Formula, Space group, Functional, Valence spin splitting [meV], Conduction spin splitting [meV], Conduction spin splitting coefficient α [eV Å]
LiZrRuSb, "F-43m, cubic", r2SCAN + spin-orbit coupling, 0.00, 0.00, 0.05